- BCl2CH3···Al(CH3)2Cl product complex formed by gas-phase ligand exchange between BCl3 and Al(CH3)3, singlet: ωB97X-D3(BJ) B-Cl distance (bond that the reaction breaks) 1.99 Å, B-Cl Mayer bond order (bond that the reaction breaks) 0.75, Al-C distance (bond that the reaction breaks) 3.91 Å, Al-C Mayer bond order (bond that the reaction breaks) 0.00, B-C distance (bond that the reaction forms) 1.57 Å, B-C Mayer bond order (bond that the reaction forms) 1.27
- gaseous BCl3(py), py: pyridine: PBE0-D3(BJ) B-Cl distance (centre to ligand) 1.827 Å, B-N distance (centre to ligand) 1.615 Å, intrinsic atomic orbital charge on the central B 0.13 e, Bader charge on the central B 2.05 e
- gaseous BCl(NEt2)⁻, singlet, anion of: chloro(diethylamido)boron: ωB97X-D3(BJ) B-Cl distance 1.965 Å, B-N distance 1.439 Å, Cl-B-N angle 107 degrees
- RuHCl(CO)3···BH2Cl product complex formed by gas-phase ligand exchange between RuCl2(CO)3 and BH3, singlet: ωB97X-D3(BJ) B-Cl distance (bond that the reaction forms) 1.95 Å, B-Cl Mayer bond order (bond that the reaction forms) 0.75